Computed values

monoclinic In6TeSe2S3 (Cm), isolated sheet, 1 layer by DFT-LDA (remark: doubtful) => ionization potential 6.29 eV
rhombohedral ordered Na0.5Li0.5NbO3 (R3) by DFT-LDA => cell volume per atom 11.5 Å3/atom
tetragonal TiCu2Al(110) (P4mm), 10.3 Å film by GGA-PBEsol => work function φ 4.08 eV
cubic ordered Ga0.25Al0.75N (P-43m), neutral vacancy on the gallium sublattice (VGa), 32-atom cell, from the pure elements by PET-OMat-S (machine-learned potential) => formation energy 7.35 eV
monoclinic ordered Mg0.75Zn0.25O (C2/m), copper substitutional on zinc (CuZn), 1 in 4 by GGA-PBE => total spin magnetic moment of the cell 1 Bohr magnetons, maximum spin magnetic moment on a single atom 0.592 Bohr magnetons
SbGaSe2Te (Cm), sheet, 1 layer by r2SCAN+D3(BJ) => average nearest-neighbor distance 2.683 angstrom, thickness between the outermost atoms 6.533 angstrom, lattice constant a 3.956 angstrom, b-axis length 6.910 angstrom
Sn2GeSeTe2 (P3m1), (11-20) surface, 4.3 Å film by HSE06@PBE => E_vac − E_CBM 3.70 eV
orthorhombic NbW(010) (Cmme), 9.2 Å film by GGA-PBEsol => calculated electronic band gap 0.00 eV
orthorhombic ordered Zr0.5Ti0.5Se0.5S1.5 (Amm2) by GGA-PBEsol => theoretical density 4.035 g/cm3, average nearest-neighbor distance 2.447 angstrom, lattice constant a 3.542 angstrom, b-axis length 8.442 angstrom, lattice constant c 8.650 angstrom, average distance from S to its 3 nearest neighbors 2.471 angstrom
AlGaB2P4 (P-42m) by GGA-PBE => bulk elastic modulus 109 GPa
rhombohedral ordered In0.5Ga0.5S0.5Se0.5 (R3m) by PBE+D3(BJ) => E_f -0.58 eV atom⁻¹
rhombohedral ScZnAlO4(11-20) (R3m), 6.4 Å film by DFT-LDA => ionization potential 6.37 eV